Simulation summary

DFT-HSE06 run on tetragonal cadmium diarsenide [No. 98] finished: calculated E_g^dir = 1.50 eV, mass density = 5.69 g/cm^3, decomposition energy (negative if stable) = 6 meV/atom; vs observed: density = 5.86 g/cm³ (293 K)
DFT-HSE06 run on orthorhombic lithium thiogallate finished: calculated E_g^dir = 4.30 eV; vs observed: band gap = 4.15 eV
DFT-HSE06 run on Sr2ScNbO6 [P21/c] finished: calculated E_g^dir = 4.66 eV, calculated electronic band gap E_g with SOC included = 4.62 eV, mass density = 5.22 g/cm^3, decomposition energy (negative if stable) = -52 meV/atom
DFT-HSE06 run on monoclinic VSe₂I₂ [No. 12] finished: calculated E_g^dir = 1.87 eV
DFT-r2SCAN run on cubic iron mononitride [No. 216] finished: calculated E_g^dir = 0.84 eV
DFT-HSE06 run on MgAl2SiN4 [I-42m] finished: calculated E_g^dir = 4.69 eV, mass density = 3.22 g/cm^3, decomposition energy (negative if stable) = 44 meV/atom
DFT-HSE06 run on rhombohedral BiAsTeSe₂ [No. 160] finished: calculated E_g^dir = 0.69 eV
DFT-HSE06 run on monoclinic lanthanum orthoantimonate [No. 14] finished: calculated E_g^dir = 4.31 eV
DFT-HSE06 run on tetragonal Rb₂ZnGeSe₄ [No. 121] finished: calculated E_g^dir = 3.06 eV, calculated electronic band gap E_g with SOC included = 2.58 eV
DFT-HSE06 run on tetragonal Ga₂GeTe [No. 122] finished: calculated E_g^dir = 1.03 eV, calculated electronic band gap E_g with SOC included = 0.84 eV
DFT-HSE06 run on tetragonal ordered Hf₀.₇₅Ti₀.₂₅O₂ [No. 121] finished: calculated E_g^dir = 5.40 eV, mass density = 9.05 g/cm^3, decomposition energy (negative if stable) = 44 meV/atom
DFT-HSE06 run on hexagonal InAlO₃ [No. 194] finished: calculated E_g^dir = 4.44 eV, calculated electronic band gap E_g with SOC included = 4.11 eV, mass density = 5.83 g/cm^3, decomposition energy (negative if stable) = 36 meV/atom
DFT-HSE06 run on monoclinic SnSi₂O₆ [No. 15] finished: calculated E_g^dir = 5.38 eV
r2SCAN+rVV10 run on Ag3AsS4 [Pmn21] finished: calculated E_g^dir = 0.98 eV
DFT-HSE06 run on cubic In₇GeIrO₈ [No. 216] finished: calculated E_g^dir = 1.44 eV
r2SCAN+U run on triclinic SnMo₇(P₂O₇)₈ [No. 2] finished: calculated E_g^dir = 1.50 eV